Computed values

GGA-PBEsol run on BaZnSi3 (I4mm, No. 107) (remark: doubtful) finished: Drude plasma energy ħω_p along the c axis = 2.442 eV, ρλ along the c-axis = 52.36 10⁻¹⁶ Ω m²